Calculated properties

formula, space group, functional, remark, result, experimental value
Ca4F16Pd3Rh, P-1, HSE, -, total magnetic moment per atom 0.00 μB per atom, -
Cu5Si2, P21/m, r²SCAN, -, E_f -0.02 eV per atom, -
V2Pd2N, R-3m, r²SCAN, -, G-modulus 84 GPa; elastic modulus (E) 220 GPa, -
FeMoO6Y2, P2_1/c, HSE, -, theoretical band gap 1.62 eV, -
Ni3Pd13Te2, C2/m, GGA-PBEsol, the magnetic order is undecided, total magnetic moment per atom 0.00 μB per atom, -
FeO2, P42/mnm, r2SCAN+U, -, incompressibility 148 GPa, -
manganese diselenide, Pnnm, r2SCAN+rVV10, -, E_f -0.60 eV per atom, "MnSe2 (Pa-3): formation enthalpy -180.5 kJ/mol, or -0.6236 eV/atom (single crystal, 298.15 K, recalculated from 630-760 K with estimated heat capacity, emf)"
GeIrO6Sr, P312, r²SCAN, -, G-modulus 50 GPa; elastic modulus (E) 131 GPa, -
O7RuY2, Cmcm, r2SCAN+rVV10, -, total magnetic moment per atom 0.00 μB per atom, -
Sc2TaS5, P-1, r2SCAN+rVV10, -, theoretical band gap 0.16 eV, -
MnPt2B, Cmcm, r²SCAN, -, volume 13.4 A^3/atom, -
Cl4FSb, I4/m, optB86b-vdW, -, total magnetic moment per atom 0.00 μB per atom, -
CrMoTi2, Pmma, r²SCAN, -, E_f -0.01 eV per atom, -
ordered Zr0.5Ti0.5N, P4/mmm, r²SCAN, -, total magnetic moment per atom 0.00 μB per atom, -
Al3MnTi12, P-6m2, r²SCAN, -, total magnetic moment per atom 0.00 μB per atom, -
Ag2CaO5Y2, P2_1/c, r²SCAN, -, crystallographic density D_x 5.33 g/cm^3; decomposition energy ΔE_d (compound minus competing phases) 12 meV atom⁻¹; cohesive energy E_c 5.64 eV per atom, -
Co4Ge3Mg3, Cm, r²SCAN, -, volume 14.1 A^3/atom, -
Cu2O4Th, I4_1/a, r2SCAN+U, -, maximum magnetic moment on an individual atom 0.65 Bohr magnetons; magnetisation μ_0M 0.00 T; E(lowest non-FM order) − E(FM) -8.3 meV per magnetic atom, -
B2Fe3LiNi2O10, Pbam, r2SCAN+U, -, incompressibility 166 GPa, -
Pt2S6SiTi, P6_3/mmc, r2SCAN+rVV10, -, theoretical band gap 0.00 eV, -
SrHf2CoP4, Cmmm, r²SCAN, -, crystallographic density D_x 6.59 g/cm^3; decomposition energy ΔE_d (compound minus competing phases) 129 meV atom⁻¹; cohesive energy E_c 5.16 eV per atom; Fermi-level density of states 0.27 per eV per atom, -
CoGeS3, P4_2/mnm, r²SCAN, -, G-modulus 17 GPa; elastic modulus (E) 44 GPa, -
Ga2SiTe5, Pnnm, r2SCAN+rVV10, -, volume 32.3 A^3/atom, -
HfN3SnY, P4/nmm, r2SCAN+rVV10, -, E_f -1.19 eV per atom, -